Computed values

formula & space group & method & minimum over directions of the r2SCAN phonon-limited resistivity ρ at 300 K [uOhm cm] & r2SCAN electrical resistivity anisotropy ratio (max/min) & r2SCAN electron-phonon resistivity at 77 K in the Ziman approximation [uOhm cm] & temperature coefficient of the phonon-limited resistivity at 300 K in r2SCAN [% per K] & Drude relaxation time at 300 K (r2SCAN) [fs] & ħω_p (r²SCAN) [eV] \\
\hline
lithium copper antimonide (LiCuSb) & No. 216 & r2SCAN & 8.20 & 1 & 1.28 & 0.367 & 13.4 & 6.68 \\